Computed values

At the r²SCAN level, Rh2WGa (space group P4/mmm, #123) shows a C_abs/V of a small sphere in water (400–700 nm) of 11 μm²/μm³ and a C_abs/V of a small sphere in water (700–1350 nm) of 3.9 μm²/μm³.

At the r²SCAN level, LaIrPtAl5 (space group Imm2, #44) shows a C_abs/V of a small sphere in water (400–700 nm) of 18 μm²/μm³ and a C_abs/V of a small sphere in water (700–1350 nm) of 5.4 μm²/μm³.

According to r²SCAN, Sc2MgHfN (space group P4/mmm, #123) has a C_abs/V of a small sphere in water (400–700 nm) of 17 μm²/μm³ and a C_abs/V of a small sphere in water (700–1350 nm) of 5.6 μm²/μm³.

At the r²SCAN+rVV10 level, AuGeTe (space group P21/c, #14) shows a C_abs/V of a small sphere in water (400–700 nm) of 12 μm²/μm³ and a C_abs/V of a small sphere in water (700–1350 nm) of 4.6 μm²/μm³.

At the r²SCAN level, Y2ScCu4Ge4 (space group Immm, #71) shows a C_abs/V of a small sphere in water (400–700 nm) of 12 μm²/μm³ and a C_abs/V of a small sphere in water (700–1350 nm) of 5.0 μm²/μm³.

At the r²SCAN level, La2Rh5ZnB2 (space group P4/mbm, #127) shows a C_abs/V of a small sphere in water (400–700 nm) of 14 μm²/μm³ and a C_abs/V of a small sphere in water (700–1350 nm) of 6.7 μm²/μm³.

At the r²SCAN level, LaPt2Zn3 (space group C2/m, #12) shows a C_abs/V of a small sphere in water (400–700 nm) of 21 μm²/μm³ and a C_abs/V of a small sphere in water (700–1350 nm) of 4.1 μm²/μm³.

At the r²SCAN level, ScZnGaSi (space group Pmmm, #47) shows a C_abs/V of a small sphere in water (400–700 nm) of 11 μm²/μm³ and a C_abs/V of a small sphere in water (700–1350 nm) of 4.9 μm²/μm³.

According to r²SCAN, Y3S4 (space group Cmmm, #65) has a C_abs/V of a small sphere in water (400–700 nm) of 2.6 μm²/μm³ and a C_abs/V of a small sphere in water (700–1350 nm) of 27 μm²/μm³.

According to r²SCAN, Zn6InGa2 (space group P4/mmm, #123) has a C_abs/V of a small sphere in water (400–700 nm) of 6.4 μm²/μm³ and a C_abs/V of a small sphere in water (700–1350 nm) of 1.2 μm²/μm³.

At the r²SCAN level, La5RhSn2 (space group Pbam, #55) shows a C_abs/V of a small sphere in water (400–700 nm) of 17 μm²/μm³ and a C_abs/V of a small sphere in water (700–1350 nm) of 6.3 μm²/μm³.

According to r²SCAN, TcTeS (space group F-43m) has a C_abs/V of a small sphere in water (400–700 nm) of 9.0 μm²/μm³ and a C_abs/V of a small sphere in water (700–1350 nm) of 2.6 μm²/μm³.

According to r²SCAN, Ba2Pd6ZnAs (space group C2/m, #12) has a C_abs/V of a small sphere in water (400–700 nm) of 17 μm²/μm³ and a C_abs/V of a small sphere in water (700–1350 nm) of 5.3 μm²/μm³.

According to r²SCAN, Sr2Pd3As3 (space group Immm) has a C_abs/V of a small sphere in water (400–700 nm) of 19 μm²/μm³ and a C_abs/V of a small sphere in water (700–1350 nm) of 9.2 μm²/μm³.

According to r²SCAN, La3CuAl3Sn2 (space group P-62m, #189) has a C_abs/V of a small sphere in water (400–700 nm) of 13 μm²/μm³ and a C_abs/V of a small sphere in water (700–1350 nm) of 3.6 μm²/μm³.

At the r²SCAN level, CaSc2Mg (space group P4mm, #99) shows a C_abs/V of a small sphere in water (400–700 nm) of 28 μm²/μm³ and a C_abs/V of a small sphere in water (700–1350 nm) of 6.4 μm²/μm³.

At the r²SCAN level, Ca2MgPt4Si3 (space group P-4m2) shows a C_abs/V of a small sphere in water (400–700 nm) of 27 μm²/μm³ and a C_abs/V of a small sphere in water (700–1350 nm) of 6.2 μm²/μm³.

According to r²SCAN, TiCo6Si6 (space group P6/mmm, #191) has a C_abs/V of a small sphere in water (400–700 nm) of 12 μm²/μm³ and a C_abs/V of a small sphere in water (700–1350 nm) of 5.7 μm²/μm³.

According to r²SCAN, CaNi2Al9 (space group I41/amd, #141) has a C_abs/V of a small sphere in water (400–700 nm) of 12 μm²/μm³ and a C_abs/V of a small sphere in water (700–1350 nm) of 2.8 μm²/μm³.

At the r²SCAN level, CaCu5-type ThNi5 shows a C_abs/V of a small sphere in water (400–700 nm) of 15 μm²/μm³ and a C_abs/V of a small sphere in water (700–1350 nm) of 3.1 μm²/μm³.

According to r²SCAN, La2Ag3Ga (space group Pmm2) has a C_abs/V of a small sphere in water (400–700 nm) of 28 μm²/μm³ and a C_abs/V of a small sphere in water (700–1350 nm) of 5.6 μm²/μm³.

According to r²SCAN, Pd6Zn2Bi (space group C2/m, #12) has a C_abs/V of a small sphere in water (400–700 nm) of 19 μm²/μm³ and a C_abs/V of a small sphere in water (700–1350 nm) of 4.3 μm²/μm³.

According to r²SCAN, ordered Mg2IrGe0.5Si0.5 (space group P-6m2, #187) has a C_abs/V of a small sphere in water (400–700 nm) of 17 μm²/μm³ and a C_abs/V of a small sphere in water (700–1350 nm) of 4.7 μm²/μm³.

According to r²SCAN, YSc2HfN4 (space group P2/m) has a C_abs/V of a small sphere in water (400–700 nm) of 4.1 μm²/μm³ and a C_abs/V of a small sphere in water (700–1350 nm) of 35 μm²/μm³.

According to r²SCAN, YAg2SnSe4 (space group P2/m) has a C_abs/V of a small sphere in water (400–700 nm) of 8.3 μm²/μm³ and a C_abs/V of a small sphere in water (700–1350 nm) of 5.3 μm²/μm³.

According to r²SCAN, ordered Mg0.5Zn2.5Ag2 (space group P4/mmm, #123) has a C_abs/V of a small sphere in water (400–700 nm) of 13 μm²/μm³ and a C_abs/V of a small sphere in water (700–1350 nm) of 2.8 μm²/μm³.

At the r²SCAN level, PtInTeO6 (space group P42nm, #102) shows a C_abs/V of a small sphere in water (400–700 nm) of 11 μm²/μm³ and a C_abs/V of a small sphere in water (700–1350 nm) of 16 μm²/μm³.

At the r²SCAN level, LaPdSn4 (space group Cmcm, #63) shows a C_abs/V of a small sphere in water (400–700 nm) of 14 μm²/μm³ and a C_abs/V of a small sphere in water (700–1350 nm) of 3.8 μm²/μm³.

According to r²SCAN+rVV10, CdBiSb (space group P-1, #2) has a C_abs/V of a small sphere in water (400–700 nm) of 10 μm²/μm³ and a C_abs/V of a small sphere in water (700–1350 nm) of 2.9 μm²/μm³.

According to r²SCAN, Sr2IrCuAl4 (space group Amm2, #38) has a C_abs/V of a small sphere in water (400–700 nm) of 24 μm²/μm³ and a C_abs/V of a small sphere in water (700–1350 nm) of 6.4 μm²/μm³.

At the r²SCAN level, CaAgAuSi2 (space group I-4m2, #119) shows a C_abs/V of a small sphere in water (400–700 nm) of 17 μm²/μm³ and a C_abs/V of a small sphere in water (700–1350 nm) of 9.8 μm²/μm³.

According to r²SCAN+rVV10, Sb3Te2S2 (space group C2/m, #12) has a C_abs/V of a small sphere in water (400–700 nm) of 12 μm²/μm³ and a C_abs/V of a small sphere in water (700–1350 nm) of 3.6 μm²/μm³.